Calculated properties

1. H-terminated Ge(111) (one H per surface Ge atom), etch step (*Ge)SiF3 + HF(g) → *GeH + SiF4(g) (HF breaking the last Si-Ge back bond), 1.25 nm² supercell: HSE06-D3(BJ)//r²SCAN+rVV10 (remark: not checked against measurements) energy of adsorption before reaction (negative = favourable) -0.21 eV, ΣE(isolated products) − ΣE(isolated reactants) -0.87 eV, reaction energy from separated reactants to adsorbed products -1.09 eV, energy required to desorb the volatile reaction product 0.22 eV
2. α-quartz SiO2(10-10) with 7.6 vicinal silanols per nm², etch step (*O)2SiF2 + H2O(g) → (*O)SiF2(OH) + *OH (H2O breaking the Si-O back bond; once the site has reacted with 1 HF), 1.31 nm² supercell: r²SCAN+rVV10 (remark: not checked against measurements) energy of adsorption before reaction (negative = favourable) -0.77 eV, E(product) − E(separated reactants) -0.47 eV